Formula, Case, Method, Density of states within about 0.2 eV of the Fermi energy [states/eV per atom], Average band velocity magnitude at EF [10⁵ m/s], Drude plasma energy ħω_p averaged over directions [eV], ρ0λ averaged over transport directions [10⁻¹⁶ Ω m²], Energy difference ΔE with respect to the unstrained lattice [meV/atom], Stress along the uniaxial loading direction (positive for tension) [GPa]
gamma-CuTi-type ZrAg, "ε_[110] = +1.2%, uniaxial", PBEsol, 0.566, 4.708, 4.541, 12.81, 1.327, 1.725